DFT results

Calculations on S/Mo(110) with 1.2 S atoms nm⁻² adsorbed on the originally clean surface (0.84 nm² cell) with RPBE//r2SCAN+rVV10 (remark: r2SCAN+rVV10 missed its lab check on level shifts) yield a Φ of 4.49 eV and a Δφ vs. the unmodified surface of 0.11 eV.
Calculations on an inhibitor layer of diethyl disulfide (bound by Et2S2 → 2 C2H5S*) on clean Ru(0001) (1.57 nm² cell, 0.6 molecules per nm²) with r2SCAN+rVV10 yield a Φ of 4.04 eV.
Calculations on SiH3 adsorbed on Ni/Si-terminated NiSi(111) (1.16 nm² cell) with rev-vdW-DF2 yield an electron work function at a surface coverage of 10.4 nm⁻² of 4.63 eV and a q_Bader per adsorbate (average, 10.4 nm⁻²) of -0.01 e.